First-principles data

| Compound | System | Functional | Remark | Mo 3d5/2 BE (vs. E_F, one-point calibration to experiment) [eV] | Mo 3d5/2 core-level shift with respect to the substrate line [eV] |
|---|---|---|---|---|---|
| bare Mo(110) slab | surface Mo atom (bonded to H and 10 Mo, and to C of the adsorbate; level with the adsorbate-free surface's top heavy atom) beside intact adsorbed MgCp2, coverage 0.89 per nm² | RPBE ΔSCF on r²SCAN+rVV10 geometries | its lab check passed, but had no case like this; partly dissociated, with a bond stretched by over 18% | 227.70 | -0.19 |